Calculated properties

Within RPBE//rev-vdW-DF2, loss of a C atom from CCHCCCHCHCC* to the Rh(100) surface, leaving CHCCCHCHCC* + C* (remark: not checked against measurements) is found to have a reaction energy with each species adsorbed separately of -0.35 eV.

Within r2SCAN on r2SCAN+rVV10 geometries, the reaction Al-O + H2S → Al-SH + H-O of one molecule with one Al-O bond in non-crystalline LaAlO3 (single site picked for low TS energy, d(Al–O) = 1.73 Å, attacked Al coordination 4 O, leaving O coordination 2 Al + 1 La, angles to the bond at that O = 114°, 138°) (remark: the same calculation in r2SCAN+rVV10 missed its lab check on reaction energies; a learned potential made the glass; other bonds change too; the search is unsure in glasses with a metal; the attacked bond doesn't fully break; includes a lasting rearrangement of the glass) is found to have an energy of the product minus that of the free molecule plus the empty glass of 0.67 eV.

The etch step (*Ge)(*GeH)GeCl2 + Cl2(g) → (*GeH)GeCl3 + *GeCl (Cl2 breaking the Ge-Ge back bond; once the site has reacted with 1 HCl) on Ge(110) with one H on each top Ge atom (cell area 1.36 nm²) was studied in ωB97M-V//r2SCAN+rVV10 (remark: not checked against measurements), where its reaction energy from the separated reactants to the product equals -3.61 eV.

Within PBE0-D3(BJ) on r2SCAN+rVV10 geometries, the reaction Ge-Ge + HF → Ge-F + H-Ge of one molecule with one Ge-Ge bond in non-crystalline GeSe (at one representative 2.55 Å bond, attacked Ge coordinated to 2 Se and 2 Ge, leaving Ge coordinated to 3 Se and 1 Ge at 105°, 115° and 132° to that bond) (remark: the same calculation in r2SCAN+rVV10 missed its lab check on reaction energies; a learned potential made the glass) is found to have an energy of the product minus that of the free molecule plus the empty glass of 0.28 eV.

The reaction SiH2Cl* → SiH2* + Cl* (decomposition of an adsorbed fragment; the group's Cl moves to a surface Si atom that is three or more bonds from its site, and its Si atom bonds to a surface Si atom that is two bonds from its site) at the two atoms of one dimer (Si-SiH2Cl and Ge-Cl) on otherwise clean silicon (001)-(2×1) surface (surface supercell of 2.36 nm²) was studied in RPBE//r2SCAN+rVV10 (remark: not checked against measurements; a state with two lone dangling bonds may have a lower, spin-polarized form; the reference surface relaxed to a lower form), where its reaction energy, E(products) − E(reactants) equals -0.21 eV.

Within r2SCAN on r2SCAN+rVV10 geometries, the reaction Al-O + H2 → Al-H + H-O of one molecule with one Al-O bond in non-crystalline Al2SiO5 (lowest of all such bonds tested) (remark: the same calculation in r2SCAN+rVV10 missed its lab check on reaction energies; a learned potential made the glass; the search is unsure in glasses with a metal; the attacked bond doesn't fully break) is found to have an energy of the product minus that of the free molecule plus the empty glass of 0.37 eV.

The reaction Hf-O + CH3OH → Hf-OCH3 + H-O of one molecule with one Hf-O bond in non-crystalline HfSiO4 (averaged over 3 representative bonds) was studied in PBE0-D3(BJ) on r2SCAN+rVV10 geometries (remark: the same calculation in r2SCAN+rVV10 missed its lab check on reaction energies; a learned potential made the glass; the search is unsure in glasses with a metal; at some sites the attacked bond doesn't fully break), where its energy of the product minus that of the free molecule plus the empty glass equals 0.79 eV.

Within optB88-vdW//rev-vdW-DF2, the reaction Ni(CH3CH(CH3)NCHCHNC(CH3)CH3)* → Ni* + CH3CH(CH3)NCHCHNC(CH3)CH3* on Al-terminated Ni2Al3(10-11) (remark: this method puts whole depositions too far uphill) is found to have a reaction energy with each species adsorbed separately of -0.53 eV.